DFT results

compound, system, theory, remark, initial-state Zn 1s core-level shift (CLS) from the mean Zn binding energy in the defect-free film [eV], initial-state chemical shift of the Zn 1s XPS binding energy from the same atom's defect-free value [eV]
non-crystalline In–Ga–Zn oxide with [In]:[Ga]:[Zn] = 4:1:1, "Zn atom (bonded to 5 O; 3.38 Å from the defect) at interstitial H (charge +1; as a hydroxyl; nearest metals In at 2.5 Å, Zn at 2.5 Å, In at 2.6 Å, In at 2.8 Å and In at 3.0 Å)", DFT (r2SCAN), "not checked against measurements; a learned potential made the glass; without the cell's charged background, about 0.2 eV higher per unit of positive charge; with the core hole its sign may differ", -0.40, -0.01
amorphous Ga-Zn oxide (Ga:Zn = 1:2), "Zn atom (with a share of the trapped electrons; neighbours O at 1.94 and 1.94 Å; nearest metal Ga at 2.47 Å; 1.29 Å from the defect) at an O vacancy (charge 0; the missing O was bonded to 1 Ga and 2 Zn; nearest metals Zn at 1.3 Å, Ga at 1.6 Å, Zn at 2.2 Å, Zn at 3.4 Å and Ga at 3.4 Å)", DFT (r2SCAN), not checked against measurements; a learned potential made the glass; with the core hole its sign may differ, 0.69, 1.22
non-crystalline In–Ga–Zn oxide with [In]:[Ga]:[Zn] = 3:2:1, "Zn atom (bonded to 4 O; 2.94 Å from the defect) at an O vacancy (charge +2; the missing O was bonded to 2 In, 1 Ga and 1 Zn; nearest metals In at 2.4 Å, In at 2.5 Å, Ga at 2.6 Å, Zn at 2.9 Å and Zn at 3.0 Å)", DFT (r2SCAN), "not checked against measurements; a learned potential made the glass; without the cell's charged background, about 0.2 eV higher per unit of positive charge; with the core hole its sign may differ", 0.04, 0.18
amorphous Ga-Zn oxide (Ga:Zn = 2:1), "Zn atom (bonded to 4 O; 3.49 Å from the defect) at interstitial H (charge -1; as H on metal; nearest metals Zn at 1.7 Å, Zn at 1.7 Å, Ga at 2.5 Å, Ga at 3.1 Å and Ga at 3.3 Å)", DFT (r2SCAN), "not checked against measurements; a learned potential made the glass; usually not the lowest form at this charge; includes a lasting rearrangement of the glass; without the cell's charged background, about 0.2 eV higher per unit of positive charge; with the core hole its sign may differ", -0.50, -0.06